First-principles data

r²SCAN on HSE06 geometries run on monoclinic Ga2O3, vacant oxygen site next to oxygen-site carbon (Va_O–C_O), charge +1, spin 1/2, on the O site with 3 Ga at a mean 1.91 Å and the O site with 4 Ga at a mean 2.01 Å, about Cs symmetry, nucleus: O with 4 Ga at 1.87 to 2.18 Å, 2.83 Å from the atom with the most spin, mean of 2 alike (remark: this charge is never the stable one; the sign means little, as η is near 1) finished: ¹⁷O quadrupole coupling constant = 2.92 MHz
rev-vdW-DF2 run on NO adsorbed on Al/Ir-terminated IrAl(110) (remark: this method missed its lab check) finished: E_ads (negative if bound) = -2.01 eV, formation energy referenced to gas-phase NH3, H2O and H2 = 2.21 eV
RPBE//r²SCAN+rVV10 run on fluorinated rutile SnO2(110) slab (initially 4.7 terminal F nm⁻² and 4.7 μ-F nm⁻²) with 0.8 O nm⁻² exchanged for 2 F each, reaction O(surface) + F2(g) → 2 F(surface) + 1/2 O2(g), 1.29 nm² supercell (remark: not checked against measurements; a rebuilt layer, which a real surface needn't reach; sensitive to the slab's thickness) finished: average reaction energy from zero to this coverage = -3.22 eV
r²SCAN+rVV10 run on bare Ru(0001), reaction RuCpEt(CO)2 → C9H9O2Ru* + H* (by C-H scission; RuCpEt(CO)2 = dicarbonyl(cyclopentadienyl)(ethyl)ruthenium), 1.01 nm² cell finished: dTS(C–H) of the bond cleaved in the reaction = 1.43 angstrom, lower limit of the transition-state imaginary frequency = 743 1/cm, ΔZPE‡ relative to the separated reactants = -0.22 eV
ωB97M-V//ωB97X-D3(BJ) run on gas-phase DI channel e⁻ + SeOF4 → 2e⁻ + SeOF3⁺ + F (remark: not checked against measurements) finished: 0 K thermochemical limit for the reaction = 13.32 eV
r²SCAN with HSE06 band edges run on diamond-cubic Ge, yttrium substitutional (Y_Ge) (remark: an unsure finite-size correction; not converged with the cell's size; spin-orbit coupling matters here, and is left out; a charge may not be stable; less sure for a partly filled d or f shell; this method missed its lab check) finished: (1+/1-) defect level above the top of the valence band = 0.05 eV, (1+/1-) defect level below the bottom of the conduction band = 0.71 eV
transition-state theory on r²SCAN+rVV10 run on non-crystalline sp² BN, reaction B-N + HF → B-F + H-N of one molecule with one B-N bond, at a typical 1.46 Å bond making B–N–B angles of 121° and 129°, target B bonded to 3 N, leaving N to 3 B (remark: not checked against measurements; the glass is a bond-switching model; no tunnelling or back reaction) finished: log₁₀(k0/s⁻¹) at 25 °C, with the zero-point term absorbed into the prefactor k0 = 13.4, log10 rate coefficient (s⁻¹, molecule already at the bond, 400 °C) = 3.8, log10 of the reaction rate per bond in s⁻¹ at 400 °C, in equilibrium with the gas at 1 bar = 1.0, log₁₀(k0/s⁻¹) at 400 °C, with the zero-point term absorbed into the prefactor k0 = 12.6, log10 rate coefficient (s⁻¹, molecule already at the bond, 900 °C) = 7.3, log10 of the reaction rate per bond in s⁻¹ at 900 °C, in equilibrium with the gas at 1 bar = 3.0
r²SCAN+rVV10 run on HfF4 precursor or gas species adsorbed on hydroxylated anatase TiO2(001), terminal OH site density 4.7/nm², coverage 0.78 × 10¹⁴ cm⁻², molecular state (remark: the real surface's reconstruction is left out) finished: deformation energy of the substrate = 4.00 eV, adsorbate distortion energy = 4.17 eV, adsorbate-surface interaction energy E_int at the adsorbed geometry = -10.66 eV, E_ads,nl (nonlocal dispersion part of the adsorption energy) = -0.57 eV, ZPE change on adsorption = 0.05 eV, maximum adsorbate vibrational wavenumber (harmonic approximation) = 633 1/cm
r²SCAN+rVV10 run on atomic F adsorbed on bare Mo(110), coverage 0.89 per nm² finished: shortest F-Mo bond length between adsorbate and surface = 2.13 angstrom
r²SCAN+rVV10//rev-vdW-DF2 run on CH3Cl/MoSi2(10-11) (hexagonal phase, Si termination) (remark: the same calculation in rev-vdW-DF2 missed its lab check on binding energies) finished: harmonic Gibbs free energy of adsorption at 10 Pa and 200 °C = 0.65 eV, harmonic Gibbs free energy of adsorption at 10 Pa and 300 °C = 0.85 eV, harmonic Gibbs free energy of adsorption at 10 Pa and 400 °C = 1.05 eV
rev-vdW-DF2 run on hydroxylated α-Al2O3(0001) (15.3 bridging OH/nm²), band of the rock of CH3 bonded to N (the 3rd highest in wavenumber of 3 such; 2 modes per cell) at the reacting site after the step O-H* + SiMe2(NMe2)2 → O-SiMe2(NMe2)* + HNMe2, 1.4 nm² surface cell (remark: such values missed their lab check in r2SCAN+rVV10; the product may have lower forms) finished: harmonic band position averaged over modes with intensities as weights = 1061 1/cm
rev-vdW-DF2//r²SCAN+rVV10 run on Si(100) 2×1 with both atoms of every dimer bearing one H, and I in place of 3.4 H per nm², removal of one surface atom as SiI(g), 1.18 nm² supercell (remark: not checked against measurements; an upper bound) finished: energy required for removal at the least strongly held site found, any ligands being taken from the surface = 6.01 eV
r²SCAN with HSE06 band edges run on 3C-SiC (space group F-43m), Ag on Si's site, in the growth that favours it most, with chemical potentials relative to the elements of 0 eV for Ag and -0.59 eV for Si (remark: not converged with the cell's size; an unsure finite-size correction; not checked against measurements) finished: E_f(q = -3, EF = E_VBM) = 13.01 eV
HSE06 on r²SCAN geometries run on amorphous oxide with a metal composition of In:Ga:Zn = 4:2:3, In atom (neighbours O at 2.09, 2.11, 2.12, 2.15 and 2.17 Å; nearest metal Zn at 3.07 Å; 3.59 Å from the defect) at interstitial H (charge +1; as a hydroxyl; nearest metals Zn at 2.3 Å, In at 2.6 Å, In at 2.6 Å, Zn at 2.6 Å and In at 3.0 Å) (remark: such values missed their lab check, which had only other elements; a learned potential made the glass; the structure isn't a minimum in HSE06; includes a lasting rearrangement of the glass) finished: C_Q(¹¹⁵In) = -209 MHz, quadrupolar asymmetry = 0.71
hybrid DFT (HSE06) run on amorphous HfO2 on amorphous SiO2, O atom (bonded to 4 Hf at 2.17 to 2.27 Å; 2.0 Å into the amorphous HfO2 from the interface) in a stack (remark: one small model of the interface) finished: IAO-derived net atomic charge q(O) in the ground state = -0.81 e
harmonic transition-state theory on RPBE//rev-vdW-DF2 run on reaction Al(C2H5)2(hfac)* → Al(C2H5)2* + hfac* on Al-terminated θ-CuAl2(001), hfac: hexafluoroacetylacetonate (remark: the barrier may be too low, as DFT didn't follow the whole path; DFT didn't follow the whole path) finished: log₁₀ of the forward rate constant kf (s⁻¹) at 200 °C = 2.9, log₁₀ of the forward rate constant kf (s⁻¹) at 300 °C = 4.8, log₁₀ of the forward rate constant kf (s⁻¹) at 400 °C = 6.2, log10 of the reaction probability per gas-surface collision at 300 °C = -10.9